{"compound": "W2S3Se", "space_group": "R3m", "system": "R3m order with 20% unlike pairs", "method": "r²SCAN+D3(BJ)-ATM", "formation energy [eV/atom]": -0.89}
{"compound": "ordered Cd0.75Mg0.25O", "space_group": "Cmmm", "method": "GGA-PBEsol", "formation energy [eV/atom]": -1.46}
{"compound": "CrCo5", "space_group": "P4/mmm", "method": "GGA-PBEsol", "formation energy [eV/atom]": 0.05}
{"compound": "SbAl7P2As6", "space_group": "Pm", "method": "LAK", "remark": "doubtful: it includes the strain energy of another functional's geometry", "formation energy [eV/atom]": -0.44}